Simulation summary

crystal, symmetry, theory, remark, calculated minimum direct band gap [eV], experimental value
monoclinic Br6 I1 La1 Sn2, P21, hybrid DFT (HSE06), -, 3.60, -
orthorhombic barium ferrate (BaFeO4), Pnma, r2SCAN+U, -, 1.94, -
monoclinic barium platinate (BaPtO3), C2/m, hybrid DFT (HSE06), -, 3.75, -
triclinic F2 Fe1 O3 Ru1, P-1, DFT (r2SCAN), -, 1.11, -
hexagonal cesium scandium sulfide (CsScS2), P63/mmc, hybrid DFT (HSE06), -, 3.59, -
rhombohedral silver indium sulfide (AgInS2), R-3m, hybrid DFT (HSE06), -, 0.86, "AgInS2 (chalcopyrite, I-42d): band gap = 1.9 eV (298 K, low-temperature form)"
monoclinic dysprosium metaborate (DyB3O6), C2/c, hybrid DFT (HSE06), 4f levels left out, 7.81, -
12R-lead(II) iodide, -, hybrid DFT (HSE06), -, 2.94, PbI2 (P-3m1): band gap = 2.55 eV